| Crystal | Case | Theory | Remark | Binding energy per atom against free atoms (positive if bound) [eV] |
|---|---|---|---|---|
| 6-atom Sn cluster on the clean buckled-dimer Si(100)-p(2×2) surface | lowest-lying isomer found, unreacted with the support | rev-vdW-DF2 | the same calculation in r2SCAN+rVV10 missed its lab check; a larger cell may hold a lower, longer shape; the program warned about an electronic state; the flat form isn't level | 3.64 |
| Sb6/MoS$_{2}$ monolayer, freestanding, with 1 in 16 top S atoms vacant | lowest-lying isomer found, unreacted with the support | r2SCAN+rVV10 | this method missed its lab check | 2.66 |